revTPSS predicts that Ge3 Si1 Ti2 (#7) (remark: doubtful: it includes the strain energy of another functional's geometry) has an energy relative to the C2 order of -3.629 meV/atom.
PBEsol predicts that As1 Nb3 P2 (#9) has an energy relative to the C2 order of 1.741 meV/atom.
PBEsol0 gives In2Ga2AlSb5 (C222) (remark: doubtful: it includes the strain energy of another functional's geometry) an energy relative to the C2 order of 0.612 meV/atom.
PET-OMAD-S (machine-learned potential) predicts that Hf2ZrCN2 (C2/m) (Immm order) has an energy relative to the C2 order of 1.818 meV/atom.
AM05 gives As1 Nb4 P3 (#1) (remark: doubtful: it includes the strain energy of another functional's geometry) an energy relative to the C2 order of -3.262 meV/atom.